Relaxed structures from a DFT study of these cases:
- tetrakis(tert-butoxo)hafnium adsorbed on a full inhibitor layer of butanethiol (bound by BuSH → C4H9S* + ½ H2; 6.1 per nm²) on bare W(110)
- the reaction Hf(OtBu)4 → C16H35HfO4* + H* (by C-H scission; Hf(OtBu)4 = tetrakis(tert-butoxo)hafnium) at a full inhibitor layer of butanethiol (bound by BuSH → C4H9S* + ½ H2; 6.1 per nm²) on bare W(110)
- the reaction [C4H9S]* + Hf(OtBu)4 → OtBu* + [C4H9S]Hf(OtBu)3 (Hf(OtBu)4 = tetrakis(tert-butoxo)hafnium) at a full inhibitor layer of butanethiol (bound by BuSH → C4H9S* + ½ H2; 6.1 per nm²) on bare W(110)
- the reaction Hf(OtBu)4 → Hf(OtBu)3* + OtBu* (Hf(OtBu)4 = tetrakis(tert-butoxo)hafnium) at a full inhibitor layer of butanethiol (bound by BuSH → C4H9S* + ½ H2; 6.1 per nm²) on bare W(110)
- tetrakis(tert-butoxo)hafnium adsorbed on a full inhibitor layer of butanethiol (bound by BuSH → C4H9S* + ½ H2; 6.1 per nm²), less one molecule per cell, on bare W(110)
- the reaction Hf(OtBu)4 → C16H35HfO4* + H* (by C-H scission; Hf(OtBu)4 = tetrakis(tert-butoxo)hafnium) at a full inhibitor layer of butanethiol (bound by BuSH → C4H9S* + ½ H2; 6.1 per nm²), less one molecule per cell, on bare W(110)
- the reaction Hf(OtBu)4 → Hf(OtBu)3* + OtBu* (Hf(OtBu)4 = tetrakis(tert-butoxo)hafnium) at a full inhibitor layer of butanethiol (bound by BuSH → C4H9S* + ½ H2; 6.1 per nm²), less one molecule per cell, on bare W(110)
- the reaction [C4H9S]* + Hf(OtBu)4 → OtBu* + [C4H9S]Hf(OtBu)3 (Hf(OtBu)4 = tetrakis(tert-butoxo)hafnium) at a full inhibitor layer of butanethiol (bound by BuSH → C4H9S* + ½ H2; 6.1 per nm²), less one molecule per cell, on bare W(110)

They can include metastable forms and reference structures, such as a clean host or a free molecule. Learned potentials proposed many of the starting structures, and made any amorphous part.

A slab (C48H108HfO4S8W84), relaxed in r2SCAN+rVV10 with the first 42 atoms held:
253
Lattice="12.9382 0 0 -5.9863 11.47 0 0 0 35" pbc="T T F"
W 3.862 0.273 6
W 11.586 0.819 6
W 6.373 1.365 6
W 1.159 1.912 6
W 8.883 2.458 6
W 3.669 3.004 6
W -1.545 3.55 6
W 6.179 4.096 6
W 0.965 4.643 6
W 8.69 5.189 6
W 3.476 5.735 6
W -1.738 6.281 6
W 5.986 6.827 6
W 0.772 7.374 6
W 8.497 7.92 6
W 3.283 8.466 6
W -1.931 9.012 6
W 5.793 9.558 6
W 0.579 10.104 6
W -4.635 10.651 6
W 3.09 11.197 6
W 0 0 8.235
W 7.724 0.546 8.235
W 2.51 1.092 8.235
W 10.235 1.639 8.235
W 5.021 2.185 8.235
W -0.193 2.731 8.235
W 7.531 3.277 8.235
W 2.317 3.823 8.235
W 10.042 4.37 8.235
W 4.828 4.916 8.235
W -0.386 5.462 8.235
W 7.338 6.008 8.235
W 2.124 6.554 8.235
W -3.09 7.101 8.235
W 4.635 7.647 8.235
W -0.579 8.193 8.235
W 7.145 8.739 8.235
W 1.931 9.285 8.235
W -3.283 9.832 8.235
W 4.441 10.378 8.235
W -0.772 10.924 8.235
W 3.857 0.275 10.452
W 11.583 0.811 10.48
W 6.374 1.354 10.458
W 1.161 1.913 10.488
W 8.881 2.463 10.465
W 3.675 3.008 10.471
W -1.546 3.552 10.489
W 6.168 4.097 10.46
W 0.96 4.632 10.481
W 8.693 5.185 10.453
W 3.465 5.732 10.491
W -1.738 6.288 10.471
W 5.98 6.826 10.466
W 0.774 7.362 10.491
W 8.486 7.917 10.457
W 3.281 8.461 10.453
W -1.926 9.003 10.46
W 5.8 9.567 10.485
W 0.582 10.099 10.465
W -4.629 10.652 10.465
W 3.095 11.207 10.486
W 7.712 0.552 12.617
W 2.52 1.088 12.619
W -0.195 2.73 12.61
W 7.511 3.263 12.636
W 10.03 4.376 12.619
W 4.818 4.923 12.646
W 7.334 5.995 12.646
W 2.146 6.588 12.614
W -0.568 8.189 12.644
W 7.156 8.733 12.614
W -3.287 9.81 12.639
W 4.417 10.337 12.624
W -0.782 10.915 12.643
W 5.013 2.167 12.657
W -3.104 7.086 12.654
W 4.629 7.628 12.682
W 1.919 9.271 12.681
W 10.229 1.642 12.761
W 2.319 3.809 12.759
W -0.4 5.457 12.759
W -5.981 11.467 12.757
S 11.178 0.141 14.514
S 9.057 3.128 14.531
S 4.18 3.49 14.548
S -1.54 6.948 14.535
S 6.381 7.266 14.488
S 0.783 10.649 14.483
S -4.099 11.13 14.542
S 0.586 4.012 14.579
H 6.592 1.236 15.716
H 0.346 1.891 15.746
H 8.3 8.122 15.658
H 4.594 8.96 15.713
H 3.112 9.845 15.737
H 3.831 0.379 15.775
H -1.167 2.802 15.759
H 6.083 4.322 15.784
H 8.812 5.166 15.788
H -1.637 9.011 15.79
C 7.141 0.315 15.936
H 8.21 0.536 15.904
H 2.522 1.56 15.936
C -0.09 2.877 15.926
H 10.471 4.558 15.915
C 7.235 8.154 15.91
H 6.908 9.196 15.879
C 2.763 0.495 15.98
C 9.417 4.273 15.973
C 5.01 4.351 15.997
H 4.674 5.39 15.967
C -1.15 8.053 15.999
H -0.067 8.198 15.992
C 4.049 9.715 16.287
C 4.824 11.012 16.27
H 10.272 0.372 16.739
H 5.807 10.932 16.746
H 3.531 7.122 16.983
H 2.023 8.008 17.045
H 7.322 6.468 17.237
H -2.723 7.228 17.203
C 6.917 7.487 17.232
H -0.35 10.988 17.246
C 0.737 11.135 17.239
H 4.949 2.61 17.252
H 9.608 2.61 17.312
H 8.007 3.313 17.274
C 0.256 3.428 17.294
C 9.074 3.568 17.268
C 4.638 3.661 17.293
C -1.641 7.398 17.273
H 5.832 7.38 17.34
H 1.176 10.134 17.305
H -3.375 10.263 17.278
H -4.764 11.323 17.323
C -3.667 11.32 17.277
H 1.343 3.543 17.376
H 3.546 3.652 17.395
H -0.165 4.435 17.403
H -1.185 6.405 17.363
C 2.971 7.856 17.569
C 3.747 9.166 17.678
H 4.68 9.006 18.23
H 0.166 1.528 18.298
H 11.603 2.428 18.348
H 8.556 8.362 18.32
H 3.178 9.898 18.261
H 8.228 0.672 18.396
H 6.672 1.466 18.422
C -0.247 2.535 18.425
H 6.339 4.352 18.423
C 7.469 8.273 18.418
H -1.752 9.207 18.443
H 7.083 9.299 18.379
C 2.871 0.548 18.516
H 3.967 0.518 18.497
C 7.149 0.48 18.457
H 2.604 1.611 18.477
C 5.247 4.333 18.521
C 9.424 4.392 18.502
H 10.49 4.643 18.472
H 8.892 5.35 18.466
H 2.754 7.421 18.546
C -1.32 8.203 18.528
H 4.932 5.383 18.55
H -0.235 8.347 18.594
H 5.161 2.587 19.81
C 0.125 3.079 19.797
C 4.855 3.637 19.818
C 9.106 3.662 19.799
H 7.481 6.619 19.831
H -2.92 7.422 19.773
C -1.831 7.522 19.791
C 7.111 7.647 19.759
H 1.332 10.282 19.838
C 0.835 11.256 19.772
C -3.632 11.405 19.811
H 9.658 2.72 19.856
H 1.208 3.205 19.887
H 8.041 3.42 19.868
H -1.412 6.516 19.883
H 6.027 7.613 19.892
H -3.343 10.353 19.895
H -0.24 11.077 19.866
H -4.725 11.447 19.854
H 3.77 3.658 19.96
H -0.336 4.056 19.971
H 9.732 0.13 20.118
H 11.452 0.564 20.1
H 1.576 5.777 20.348
H 4.979 10.337 20.251
H 1.16 7.499 20.439
C 4.725 11.36 20.537
H 7.137 0.373 20.637
H -0.196 2.413 20.601
H 7.533 8.214 20.592
H 2.745 0.458 20.687
H 5.315 4.111 20.689
H 9.373 4.257 20.675
H 4.068 6.354 20.651
H -1.558 8.077 20.69
H 3.634 8.075 20.704
C 1.334 6.597 21.029
C 3.76 7.172 21.307
H 0.412 6.351 21.558
H -1.466 10.198 21.802
H 5.273 1.116 21.973
C 2.46 6.834 22.028
H 4.559 7.356 22.03
C 10.678 0.011 22.057
H 9.284 1.659 22.111
H 10.981 2.167 22.121
H -0.118 0.284 22.287
H 2.914 4.734 22.333
H 6.293 10.067 22.366
C 10.279 1.418 22.492
O 3.717 10.581 22.543
C 6.043 11.092 22.65
O 2.096 7.933 22.843
C 2.646 5.613 22.924
C -1.644 10.181 22.879
C 5.121 1.09 23.053
H -2.685 10.46 23.061
H -1.488 9.162 23.238
H 4.115 1.458 23.27
O 0.639 10.723 23.283
H 5.845 1.76 23.52
H 1.722 5.402 23.465
Hf 2.284 9.735 23.498
H 10.255 1.476 23.583
C -0.681 11.137 23.577
H 3.438 5.797 23.652
H 6.009 11.154 23.739
C -0.878 11.094 25.089
O 2.72 9.654 25.363
H -1.885 11.414 25.365
H -0.724 10.077 25.458
H 5.831 0.278 25.581
H 3.977 7.392 25.904
H 5.298 9.522 25.903
H 2.346 7.354 26.589
C 3.272 9.305 26.615
H 4.609 11 26.597
C 3.343 7.783 26.702
C 4.668 9.915 26.704
H 1.363 9.444 27.612
H 2.288 10.953 27.602
H 3.755 7.464 27.661
H 5.138 9.684 27.662
C 2.364 9.869 27.703
H 2.752 9.636 28.696

A slab (C32H72S8W84), relaxed in r2SCAN+rVV10 with the first 42 atoms held:
196
Lattice="12.9382 0 0 -5.9863 11.47 0 0 0 27.5" pbc="T T F"
W 3.862 0.273 6
W 11.586 0.819 6
W 6.373 1.365 6
W 1.159 1.912 6
W 8.883 2.458 6
W 3.669 3.004 6
W -1.545 3.55 6
W 6.179 4.096 6
W 0.965 4.643 6
W 8.69 5.189 6
W 3.476 5.735 6
W -1.738 6.281 6
W 5.986 6.827 6
W 0.772 7.374 6
W 8.497 7.92 6
W 3.283 8.466 6
W -1.931 9.012 6
W 5.793 9.558 6
W 0.579 10.104 6
W -4.635 10.651 6
W 3.09 11.197 6
W 0 0 8.235
W 7.724 0.546 8.235
W 2.51 1.092 8.235
W 10.235 1.639 8.235
W 5.021 2.185 8.235
W -0.193 2.731 8.235
W 7.531 3.277 8.235
W 2.317 3.823 8.235
W 10.042 4.37 8.235
W 4.828 4.916 8.235
W -0.386 5.462 8.235
W 7.338 6.008 8.235
W 2.124 6.554 8.235
W -3.09 7.101 8.235
W 4.635 7.647 8.235
W -0.579 8.193 8.235
W 7.145 8.739 8.235
W 1.931 9.285 8.235
W -3.283 9.832 8.235
W 4.441 10.378 8.235
W -0.772 10.924 8.235
W 3.857 0.274 10.453
W 11.582 0.812 10.479
W 6.374 1.355 10.459
W 1.161 1.913 10.488
W 8.881 2.464 10.463
W 3.675 3.007 10.472
W -1.545 3.553 10.489
W 6.168 4.098 10.46
W 0.96 4.632 10.478
W 8.693 5.185 10.453
W 3.464 5.731 10.491
W -1.738 6.288 10.472
W 5.98 6.827 10.466
W 0.774 7.361 10.492
W 8.487 7.916 10.459
W 3.28 8.46 10.454
W -1.925 9.003 10.46
W 5.8 9.567 10.484
W 0.582 10.099 10.466
W -4.628 10.652 10.463
W 3.094 11.208 10.485
W 7.713 0.553 12.616
W 2.52 1.086 12.62
W -0.192 2.732 12.609
W 7.512 3.265 12.637
W 10.031 4.375 12.62
W 4.819 4.924 12.643
W 7.334 5.997 12.648
W 2.144 6.587 12.616
W -0.568 8.189 12.642
W 7.156 8.733 12.616
W -3.286 9.81 12.639
W 4.412 10.33 12.619
W -0.781 10.915 12.646
W 5.014 2.166 12.655
W -3.103 7.087 12.655
W 4.629 7.627 12.684
W 1.918 9.27 12.684
W 10.229 1.644 12.758
W 2.318 3.808 12.763
W -0.398 5.456 12.763
W -5.98 11.466 12.755
S 11.177 0.138 14.489
S 9.056 3.132 14.537
S 4.16 3.494 14.537
S -1.53 6.934 14.533
S 6.386 7.274 14.491
S 0.788 10.657 14.49
S -4.107 11.123 14.542
S 0.583 4.006 14.59
H 6.602 1.262 15.692
H 0.324 1.863 15.718
H -1.188 2.775 15.723
H 8.31 8.084 15.684
H 3.82 0.403 15.759
H 6.018 4.39 15.793
H 8.833 5.191 15.768
H -1.564 8.995 15.793
H 4.616 8.986 15.834
H 3.136 9.881 15.838
C 7.144 0.341 15.929
H 8.215 0.557 15.903
H 2.489 1.557 15.941
C -0.114 2.845 15.909
H 10.476 4.55 15.927
H 4.574 5.417 15.949
C 7.244 8.136 15.928
H 0.001 8.163 15.948
H 6.937 9.184 15.905
C 2.752 0.497 15.975
C 9.416 4.288 15.971
C 4.942 4.389 15.991
C -1.083 8.031 15.988
C 4.868 11.071 16.264
C 4.088 9.78 16.369
H 10.332 0.448 16.718
H 5.863 11.001 16.716
H 4.894 2.644 17.239
H 7.25 6.42 17.217
H -2.625 7.208 17.234
C 6.898 7.458 17.237
H -0.356 11.006 17.218
C 0.726 11.184 17.237
H 9.538 2.629 17.323
C 0.206 3.367 17.295
H 7.964 3.388 17.269
C 9.039 3.605 17.27
C 4.575 3.692 17.285
C -1.543 7.386 17.28
H 5.81 7.404 17.345
H 1.19 10.198 17.342
H -3.331 10.256 17.267
H -4.745 11.282 17.333
C -3.649 11.306 17.273
H 1.292 3.472 17.405
H 3.483 3.674 17.387
H -0.209 4.375 17.412
H -1.077 6.399 17.375
H 3.58 7.243 17.355
H 2.081 8.149 17.361
C 3.832 9.351 17.812
C 3.044 8.046 17.868
H 0.084 1.454 18.274
H 11.521 2.353 18.28
H 4.786 9.235 18.339
H 3.288 10.14 18.344
C 7.075 0.572 18.446
H 8.151 0.784 18.424
H 6.581 1.547 18.363
C -0.333 2.459 18.397
H 6.273 4.383 18.415
C 7.486 8.183 18.445
H 8.578 8.211 18.358
H -1.669 9.209 18.42
H 7.162 9.23 18.427
C 2.89 0.546 18.504
H 3.984 0.567 18.452
H 2.572 1.594 18.486
C 5.181 4.366 18.512
C 9.409 4.423 18.503
H 10.483 4.637 18.482
H 4.867 5.415 18.541
H 8.911 5.398 18.455
C -1.205 8.221 18.511
H -0.125 8.4 18.54
H 2.855 7.727 18.896
H 5.101 2.63 19.818
C -0.013 2.984 19.79
C 4.785 3.677 19.812
C 9.05 3.715 19.802
H 7.415 6.503 19.821
H -2.73 7.388 19.816
C 7.082 7.543 19.766
C -1.65 7.556 19.807
H -0.351 11.18 19.827
C -3.545 11.365 19.806
C 0.723 11.38 19.767
H 9.578 2.76 19.884
H 1.067 3.073 19.935
H 7.978 3.501 19.853
H 3.7 3.692 19.945
H -0.45 3.974 19.944
H -1.167 6.583 19.93
H 5.994 7.541 19.88
H -3.231 10.319 19.854
H 1.238 10.421 19.877
H -4.636 11.383 19.894
H 6.982 0.536 20.619
H -0.4 2.324 20.57
H 7.508 8.077 20.618
H 2.854 0.41 20.676
H 5.234 4.167 20.679
H 9.314 4.317 20.674
H -1.398 8.165 20.678

A slab (C48H108HfO4S8W84), relaxed in r2SCAN+rVV10 with the first 42 atoms held:
253
Lattice="12.9382 0 0 -5.9863 11.47 0 0 0 35" pbc="T T F"
W 3.862 0.273 6
W 11.586 0.819 6
W 6.373 1.365 6
W 1.159 1.912 6
W 8.883 2.458 6
W 3.669 3.004 6
W -1.545 3.55 6
W 6.179 4.096 6
W 0.965 4.643 6
W 8.69 5.189 6
W 3.476 5.735 6
W -1.738 6.281 6
W 5.986 6.827 6
W 0.772 7.374 6
W 8.497 7.92 6
W 3.283 8.466 6
W -1.931 9.012 6
W 5.793 9.558 6
W 0.579 10.104 6
W -4.635 10.651 6
W 3.09 11.197 6
W 0 0 8.235
W 7.724 0.546 8.235
W 2.51 1.092 8.235
W 10.235 1.639 8.235
W 5.021 2.185 8.235
W -0.193 2.731 8.235
W 7.531 3.277 8.235
W 2.317 3.823 8.235
W 10.042 4.37 8.235
W 4.828 4.916 8.235
W -0.386 5.462 8.235
W 7.338 6.008 8.235
W 2.124 6.554 8.235
W -3.09 7.101 8.235
W 4.635 7.647 8.235
W -0.579 8.193 8.235
W 7.145 8.739 8.235
W 1.931 9.285 8.235
W -3.283 9.832 8.235
W 4.441 10.378 8.235
W -0.772 10.924 8.235
W 6.377 1.355 10.447
W 8.878 2.463 10.444
W 8.694 5.181 10.442
W -1.744 6.291 10.449
W 8.481 7.924 10.442
W -4.621 10.656 10.444
W 3.858 0.276 10.458
W 11.593 0.809 10.474
W 1.162 1.919 10.466
W 3.683 3.007 10.459
W -1.547 3.556 10.492
W 6.166 4.095 10.453
W 0.984 4.661 10.508
W 3.464 5.744 10.508
W 5.967 6.815 10.475
W 0.767 7.357 10.529
W 3.264 8.435 10.502
W -1.928 9.007 10.453
W 5.792 9.559 10.475
W 0.579 10.091 10.473
W 3.099 11.202 10.485
W 7.708 0.553 12.602
W -0.224 2.689 12.623
W 7.521 3.266 12.617
W 2.32 3.828 12.647
W 10.029 4.372 12.626
W 7.343 5.976 12.618
W -3.105 7.096 12.604
W -0.634 8.189 12.642
W 7.169 8.756 12.586
W 4.391 10.316 12.635
W -0.783 10.93 12.63
W 2.505 1.098 12.654
W 5.013 2.191 12.651
W 4.817 4.903 12.69
W 4.649 7.595 12.718
W 1.888 9.281 12.715
W -3.295 9.839 12.654
W 6.953 11.46 12.657
W 10.209 1.647 12.756
W -0.414 5.444 12.753
W 2.249 6.654 13.077
H 1.033 8.007 13.794
S 11.261 0.208 14.398
S 0.655 3.991 14.399
S 9.049 3.053 14.501
S -1.639 6.79 14.494
S 6.502 7.263 14.453
S 0.819 10.721 14.472
S 4.419 3.444 14.647
S -3.906 11.154 14.626
H 8.454 8.271 15.414
C 2.231 6.538 15.504
H 7.665 1.264 15.552
H 2.607 5.513 15.597
H 1.138 6.5 15.588
H 8.945 5.09 15.723
H -0.147 8.321 15.699
H -1.746 11.173 15.705
H 10.565 4.411 15.825
C 7.46 8.093 15.834
H -1.857 8.783 15.804
C 7.438 0.257 15.903
C 9.506 4.176 15.925
C -1.153 7.951 15.884
H 2.704 9.232 15.884
C 3.26 0.061 16.02
H 5.94 4.838 15.976
H 4.659 7.881 16.033
H 6.976 9.056 15.999
H 3.298 1.148 16.112
H 6.329 3.113 16.134
C 5.518 3.842 16.12
C 11.008 0.579 16.184
C 0.379 3.935 16.21
H 2.38 11.217 16.152
H 9.942 0.79 16.252
H -0.705 4.012 16.31
H 11.55 1.511 16.355
H 0.629 1.791 16.4
H 0.835 4.839 16.616
H 4.619 6.25 16.688
C 2.744 7.298 16.76
C 4.245 7.26 16.826
C 2.334 8.752 16.792
H 1.255 8.883 16.836
H 5.042 9.991 16.782
H 5.732 1.039 16.942
C 0.894 2.712 16.931
H 8.037 6.317 16.892
H 1.985 2.739 16.986
H 3.624 4.206 17.034
C 6.497 0.272 17.087
H -0.592 6.317 17.145
C 7.496 7.246 17.087
H -3.201 9.77 17.129
H -0.016 10.785 17.147
C 5.443 10.949 17.128
H 6.534 10.857 17.119
H -2.291 6.738 17.209
C -1.282 7.165 17.167
H 9.616 2.544 17.316
H 8.078 3.387 17.314
C 9.162 3.538 17.254
C 4.572 3.722 17.301
C -3.251 10.852 17.27
H 4.328 2.659 17.423
H 6.487 6.953 17.371
H -4.317 11.082 17.369
H 2.773 9.243 17.669
H 4.586 7.645 17.794
O 2.27 6.692 18.043
H 8.179 1.094 18.147
H -3.723 8.028 18.139
H -0.809 2.747 18.229
H 7.795 9.035 18.225
C 0.284 2.75 18.33
C 8.13 7.996 18.255
C 7.282 0.513 18.38
H -2.224 4.444 18.447
H 9.245 5.377 18.356
C -1.017 7.962 18.434
H -1.605 8.881 18.427
C 9.622 4.357 18.452
H 0.033 8.266 18.466
H -1.483 10.969 18.477
H 3.85 11.201 18.536
C 4.942 11.233 18.542
H 3.451 0.872 18.626
H 4.922 5.375 18.647
C -2.533 11.25 18.553
H 0.563 0.651 18.71
C 4.97 4.283 18.66
H 1.648 11.012 18.738
H 11.198 0.785 18.827
H 0.54 3.707 18.799
H 6.004 4.038 18.921
H 6.235 2.233 19.099
C 0.714 1.602 19.217
H 2.963 3.912 19.361
H 5.087 9.244 19.398
C 6.519 1.251 19.464
H 1.771 1.678 19.467
H 6.564 10.196 19.544
H -0.828 6.16 19.59
C 7.753 7.396 19.593
C 5.474 10.252 19.573
C 3.993 3.728 19.689
H 8.105 6.368 19.692
H -2.422 6.9 19.702
C -1.351 7.115 19.651
H 6.666 7.376 19.691
H 5.608 0.736 19.761
H 4.101 2.645 19.786
H 8.057 3.668 19.78
C 9.146 3.753 19.765
C -3.111 10.638 19.825
H 9.556 2.748 19.91
H -2.937 9.562 19.866
H -4.187 10.797 19.902
Hf 2.312 6.736 20.037
H 0.149 1.566 20.151
H -0.103 10.137 20.273
H 7.13 1.391 20.358
H 8.16 7.968 20.431
H 2.532 10.836 20.437
H -0.766 3.588 20.493
H 9.443 4.36 20.622
H -1.051 7.59 20.584
H 5.186 10.544 20.582
H 4.107 4.171 20.673
H -2.648 11.077 20.712
O 1.2 5.334 20.792
H 6.427 5.62 20.833
O 1.667 8.374 20.813
O 4.045 6.603 20.912
H 1.622 2.791 21.335
H -1.463 4.999 21.29
C 0.003 10 21.349
C -0.803 4.144 21.427
H 6.035 8.302 21.447
C 2.467 10.531 21.478
H -0.762 9.298 21.681
C 1.393 9.469 21.679
C 6.019 5.536 21.835
H 3.435 10.13 21.775
H -0.176 10.955 21.845
C 0.584 4.614 21.858
H 5.658 4.516 21.971
C 4.896 6.555 22.058
H 2.258 11.412 22.089
C 1.463 3.417 22.21
H -1.237 3.501 22.196
C 5.465 7.95 22.302
H 4.65 8.65 22.486
H 2.438 3.746 22.569
H 6.825 5.702 22.553
H -0.216 6.376 22.795
H 0.995 2.814 22.991
H 3.65 5.151 23.127
C 0.418 5.529 23.065
C 1.426 9.021 23.137
H 6.118 7.947 23.178
C 4.098 6.131 23.285
H 0.704 8.227 23.318
H 1.38 5.905 23.408
H 2.42 8.666 23.408
H 3.307 6.848 23.501
H 1.18 9.864 23.787
H -0.058 4.993 23.888
H 4.753 6.068 24.157

A slab (C48H108HfO4S8W84), relaxed in r2SCAN+rVV10 with the first 42 atoms held:
253
Lattice="12.9382 0 0 -5.9863 11.47 0 0 0 35" pbc="T T F"
W 3.862 0.273 6
W 11.586 0.819 6
W 6.373 1.365 6
W 1.159 1.912 6
W 8.883 2.458 6
W 3.669 3.004 6
W -1.545 3.55 6
W 6.179 4.096 6
W 0.965 4.643 6
W 8.69 5.189 6
W 3.476 5.735 6
W -1.738 6.281 6
W 5.986 6.827 6
W 0.772 7.374 6
W 8.497 7.92 6
W 3.283 8.466 6
W -1.931 9.012 6
W 5.793 9.558 6
W 0.579 10.104 6
W -4.635 10.651 6
W 3.09 11.197 6
W 0 0 8.235
W 7.724 0.546 8.235
W 2.51 1.092 8.235
W 10.235 1.639 8.235
W 5.021 2.185 8.235
W -0.193 2.731 8.235
W 7.531 3.277 8.235
W 2.317 3.823 8.235
W 10.042 4.37 8.235
W 4.828 4.916 8.235
W -0.386 5.462 8.235
W 7.338 6.008 8.235
W 2.124 6.554 8.235
W -3.09 7.101 8.235
W 4.635 7.647 8.235
W -0.579 8.193 8.235
W 7.145 8.739 8.235
W 1.931 9.285 8.235
W -3.283 9.832 8.235
W 4.441 10.378 8.235
W -0.772 10.924 8.235
W 3.855 0.268 10.446
W 6.382 1.357 10.442
W 11.571 0.805 10.457
W 1.164 1.915 10.466
W 8.885 2.464 10.459
W 3.673 3.018 10.462
W -1.544 3.553 10.455
W 6.174 4.094 10.459
W 0.977 4.673 10.506
W 8.693 5.184 10.458
W 3.462 5.734 10.529
W -1.739 6.295 10.466
W 5.972 6.819 10.472
W 0.777 7.372 10.498
W 8.489 7.914 10.457
W 3.256 8.448 10.504
W -1.935 9.004 10.456
W 5.79 9.548 10.478
W 0.578 10.093 10.472
W -4.642 10.648 10.469
W 3.103 11.201 10.466
W 7.725 0.56 12.615
W 2.526 1.091 12.595
W 5.017 2.166 12.603
W -0.217 2.661 12.568
W 10.042 4.358 12.646
W 4.832 4.917 12.646
W -0.38 5.438 12.643
W 7.342 5.992 12.632
W 7.17 8.73 12.604
W -3.273 9.814 12.642
W -0.77 10.918 12.636
W 10.256 1.612 12.693
W 7.546 3.266 12.659
W 2.312 3.822 12.749
W -3.075 7.088 12.668
W 4.633 7.609 12.718
W -0.6 8.178 12.691
W 1.923 9.281 12.655
W 4.442 10.345 12.652
W -5.962 11.448 12.687
W 2.206 6.636 13.038
H 1.062 8.058 13.815
S 0.414 3.991 14.429
S 4.119 3.399 14.473
S 6.345 7.263 14.478
S -4.25 11.176 14.474
S 10.905 0.252 14.627
S 8.989 3.355 14.633
S 0.665 11.056 14.579
S -1.692 7.19 14.676
H 8.053 8.696 15.392
H 1 6.276 15.502
C 2.087 6.408 15.51
H 5.71 1.568 15.566
H 2.534 5.421 15.627
H 3.48 0.836 15.704
H 1.977 1.786 15.717
H 4.949 5.313 15.737
H -1.452 3.623 15.826
H 7.952 5.21 15.78
C 7.081 8.388 15.785
H 6.429 9.263 15.814
C 2.4 0.789 15.861
C 6.466 0.861 15.91
H -0.33 2.255 15.934
H 5.989 3.879 15.893
C 4.959 4.242 15.925
H -2.877 8.915 15.933
H 1.762 9.114 15.945
H 3.027 10.82 15.883
H 7.421 1.385 15.964
C -0.404 3.345 15.964
C 8.804 4.579 16.034
H 9.706 5.196 16.046
H 4.141 8.242 15.987
H -1.123 9.143 16.012
C 9.834 0.02 16.136
C -1.925 8.406 16.082
H 9.44 1.021 16.335
H 4.493 6.734 16.832
C 2.415 7.249 16.777
C 3.872 7.624 16.847
H 0.514 8.225 16.809
C 1.568 8.49 16.816
H 0.415 5.04 16.997
H 7.931 6.883 17.048
H 3.161 4.164 17.066
C 7.232 7.717 17.135
H 4.976 9.953 17.114
H 0.939 0.025 17.225
C 2.026 0.154 17.178
C 6.116 0.197 17.223
H 4.16 2.731 17.183
H 7.702 3.196 17.243
C 4.197 3.824 17.158
C 0.217 3.984 17.182
H -1.078 6.817 17.233
H -3.529 10.621 17.202
H -0.917 11.337 17.214
H 11.617 0.088 17.314
C 8.616 3.792 17.318
C -1.869 7.569 17.35
H 0.726 10.761 17.344
C 4.694 10.992 17.286
H 9.437 3.071 17.414
H 1.197 3.532 17.368
H -2.801 7 17.432
H 6.281 7.299 17.472
H 1.779 9.058 17.727
H 4.078 8.169 17.775
H -4.173 8.994 17.88
H 11.23 2.02 17.996
O 2.131 6.551 18.085
H 7.154 9.627 18.109
C 7.753 8.714 18.162
H 3.593 1.061 18.312
H 5.856 2.05 18.299
H -1.564 4.44 18.285
C 2.513 0.92 18.396
C 6.386 1.103 18.413
H 7.453 1.347 18.423
H 2.082 1.925 18.401
C -0.65 3.85 18.42
C 4.732 4.341 18.485
H 4.669 5.432 18.512
H 5.79 4.088 18.606
C 8.564 4.642 18.582
H 7.68 5.285 18.556
H 9.427 5.313 18.597
H -0.66 8.834 18.618
C 4.013 11.109 18.646
H -0.128 1.768 18.718
C -1.012 2.411 18.737
C -1.611 8.295 18.665
H 3.094 10.512 18.663
H 9.692 0.677 18.811
H -2.384 9.044 18.857
H -0.107 4.309 19.247
H 2.839 3.878 19.416
C 3.908 3.745 19.617
H -0.796 6.528 19.601
C 7.739 8.192 19.583
H 5.934 11.119 19.642
C 2.2 0.211 19.705
C 6.011 0.427 19.713
H 11.462 2.302 19.719
H 4.077 2.671 19.711
H 8.315 7.271 19.683
H 5.089 9.573 19.725
H -3.331 10.689 19.73
H 1.123 0.08 19.842
H 4.938 0.227 19.766
C -1.57 7.277 19.793
C 4.95 10.656 19.757
H 0.533 10.934 19.778
H 9.392 3.1 19.858
H 7.634 3.212 19.929
C 8.553 3.799 19.85
H -2.515 6.735 19.874
H 6.717 7.976 19.887
Hf 2.146 6.67 20.079
H 6.28 6.051 20.233
H 8.146 8.923 20.285
H 0.844 2.809 20.425
H 2.576 0.771 20.563
H 6.285 1.017 20.592
H 4.119 4.205 20.577
H 8.628 4.421 20.744
O 1.375 8.337 20.735
H 4.575 10.917 20.746
H -1.338 4.367 20.822
H -1.355 7.729 20.756
O 3.913 6.678 20.881
O 1.183 5.317 21.082
H -0.61 9.95 21.138
H 2.085 10.87 21.104
H 5.965 4.666 21.271
C 6.118 5.745 21.262
C 1.01 2.966 21.487
H 5.709 8.496 21.601
H 2.078 2.855 21.683
C -0.965 4.519 21.832
H 7.026 5.956 21.83
C 0.552 4.355 21.923
C 4.923 6.487 21.872
H 3.226 9.792 21.909
H 0.477 2.187 22.039
C 1.211 9.07 21.956
C 2.222 10.21 21.959
H -1.244 5.528 22.146
C -0.227 9.58 22.084
C 5.353 7.853 22.404
H -0.886 8.783 22.432
H -1.46 3.804 22.493
H 4.021 4.686 22.656
H -0.273 10.389 22.816
H 4.517 8.352 22.894
H 2.136 10.802 22.874
C 4.385 5.646 23.026
H 0.8 7.31 23.109
H 6.156 7.739 23.135
H 2.505 7.78 23.111
C 1.484 8.156 23.142
C 0.962 4.55 23.383
H 2.043 4.519 23.491
H 3.572 6.148 23.547
H 5.185 5.451 23.744
H 0.594 5.494 23.783
H 0.536 3.745 23.985
H 1.336 8.688 24.084
